DFT results

SnCeSr2O6 (No. 14) | DFT-r2SCAN | average Bader charge of Sr: 1.62 e | average Bader charge of Ce: 2.32 e | average Bader charge of Sn: 2.53 e | average Bader charge of O: -1.35 e
Zn15Rh2La2 (No. 166) | DFT-r2SCAN | average Bader charge of La: 1.44 e | average Bader charge of Rh: -0.69 e | average Bader charge of Zn: -0.10 e
Al2Ag2TeS3 (No. 5) | DFT-r2SCAN | average Bader charge of Ag: 0.39 e | average Bader charge of Al: 2.28 e | average Bader charge of Te: -1.12 e | average Bader charge of S: -1.40 e
Cd3V4P6O24 (No. 2) | r2SCAN+U | average Bader charge of Cd: 1.45 e | average Bader charge of V: 2.04 e | average Bader charge of P: 3.88 e | average Bader charge of O: -1.49 e